First-principles data

* CdTe (space group Pmmn): r2SCAN+rVV10 mean atoms-in-molecules (AIM) basin volume for Cd 24.4 Å³, mean atoms-in-molecules (AIM) basin volume for Te 44.2 Å³
* Y6GaBi2 (space group P-62m): r2SCAN+rVV10 mean atoms-in-molecules (AIM) basin volume for Y 21.4 Å³, mean atoms-in-molecules (AIM) basin volume for Ga 38.2 Å³, mean atoms-in-molecules (AIM) basin volume for Bi 45.2 Å³